First-principles data

Within vdW-DF-cx, tetragonal W2Si [No. 129] is found to have a magnetic moment of 0.0 μB per atom.
Ti2TaO2N3 [Cmcm] was studied in HSE06 hybrid DFT, where its calculated min. direct gap equals 2.28 eV, its calculated band gap including spin-orbit coupling equals 2.23 eV, its crystal density equals 6.21 g/cm^3 and its energy relative to competing phases equals -6 meV/atom.
Within r2SCAN+U, tetragonal Sr2IrVO6(121) surface [No. 87] (remark: may be polar) is found to have a surface energy γ of 1.3 J m⁻².
Within DFT-LDA, MoCrB2 [I41md] is found to have a crystal density of 7.80 g/cm^3, an energy relative to competing phases of 38 meV/atom and a density of states at the Fermi level of 0.43 per eV per atom.
monoclinic Ba2B2O5 (barium pyroborate) [No. 4] was studied in r2SCAN meta-GGA, where its bulk modulus K equals 63 GPa.
Within r2SCAN+rVV10, monoclinic AlGeAsO6 [No. 7] is found to have a shear modulus μ of 153 GPa and a Young's modulus of elasticity of 381 GPa.
Within r2SCAN+U+rVV10, CuCrO4 [P-1] is found to have a bulk modulus K of 36 GPa.
V7N9 [P63/mcm] (no spin) was studied in r2SCAN meta-GGA, where its V/N equals 9 A^3/atom.
Sc4GeSi2Te [Cmcm] was studied in r2SCAN+rVV10, where its enthalpy of formation equals -1.0 eV atom⁻¹.
hexagonal Sc2GaTe(10-10) surface [No. 194] was studied in r2SCAN meta-GGA, where its surface energy γ equals 1.0 J m⁻².
orthorhombic BaCuScS3 [No. 63] was studied in r2SCAN meta-GGA, where its crystal density equals 4.43 g/cm^3, its energy relative to competing phases equals -67 meV/atom and its energy of cohesion equals 5.02 eV atom⁻¹.
Within r2SCAN meta-GGA, orthorhombic Mo3Sb2O12(010) surface [No. 60] is found to have a VBM depth below vacuum of 8.3 eV.
Within r2SCAN meta-GGA, hexagonal Hf3C2Te [No. 194] is found to have a V/N of 16 A^3/atom.
monoclinic InSbO2F4 [No. 13] was studied in r2SCAN+rVV10, where its V/N equals 13 A^3/atom.
tetragonal Li2PdAl [No. 131] was studied in r2SCAN meta-GGA, where its crystal density equals 4.36 g/cm^3, its energy relative to competing phases equals 2 meV/atom, its energy of cohesion equals 3.24 eV atom⁻¹ and its density of states at the Fermi level equals 0.28 per eV per atom.
Measurements on ZnSiP2 (chalcopyrite, I-42d) find a band gap of 2.1 eV. tetragonal ZnSiP2 (zinc silicon diphosphide) [No. 115] was studied in HSE06 hybrid DFT, where its calculated bandgap energy equals 1.5 eV.